First-principles data

| compound | space group | case | method | remark | result |
|---|---|---|---|---|---|
| CaRh2GaSi | I4mm | at 15 GPa | HSE06 hybrid DFT | - | density of states within about 0.2 eV of the Fermi level 0.319 states/eV per atom |
| LuHfZr2N | P4/mmm | - | mBEEF | - | density of states within about 0.2 eV of the Fermi level 0.887 states/eV per atom |
| VFe3 | Pm-3m | - | SCAN | doubtful | density of states within about 0.2 eV of the Fermi level 0.937 states/eV per atom; mean Fermi velocity 2.305 10⁵ m/s; spin polarisation near the Fermi level -93.22 %; largest spin moment on one atom 2.318 μB |
| Sc2RhZn | P4/mmm | - | SCAN | - | density of states within about 0.2 eV of the Fermi level 0.542 states/eV per atom |
| LaRuSi3 | I4mm | - | r2SCAN meta-GGA | - | density of states within about 0.2 eV of the Fermi level 0.355 states/eV per atom |
| TaNbCN | Imm2 | constrained to the TaMoCN lattice | r2SCAN+rVV10 | - | density of states within about 0.2 eV of the Fermi level 0.553 states/eV per atom; mean Fermi velocity 3.317 10⁵ m/s |
| Ta2Ni | I4/mmm | - | HSE12s | - | density of states within about 0.2 eV of the Fermi level 0.843 states/eV per atom; mean Fermi velocity 4.208 10⁵ m/s |
| WNbGeSi3 | Cm | - | r2SCAN meta-GGA | - | density of states within about 0.2 eV of the Fermi level 0.243 states/eV per atom; Drude plasma energy (mean over directions) 4.187 eV; resistivity times mean free path, ρλ (mean over directions) 18.38 10⁻¹⁶ Ω m² |
| sudovikovite (platinum(IV) selenide) | - | +2.25% shear deformation between [11-20] and [0001] | OFR2 | - | density of states within about 0.2 eV of the Fermi level 0.175 states/eV per atom; mean Fermi velocity 3.410 10⁵ m/s |
| MoRu3Al2 | P4/mmm | - | rSCAN | - | density of states within about 0.2 eV of the Fermi level 0.620 states/eV per atom |
| YRh2Ga3 | P6/mmm | - | HSEsol | - | density of states within about 0.2 eV of the Fermi level 0.430 states/eV per atom |
| SnSTe | P6_3mc | +2% [1-100] uniaxial strain | r2SCAN+rVV10 | - | density of states within about 0.2 eV of the Fermi level 0.183 states/eV per atom |